crystal & symmetry & functional & average nearest-neighbor distance at the 12-coordinate Ge site [Å] \\
\hline
Fe5Ni6Ge & C2/m & r²SCAN & 2.529 \\
Ti2V4MoWGe4 & Cm & r²SCAN & 2.787 \\
NbMo2Pt2Ge6 & Cm & r²SCAN & 2.874 \\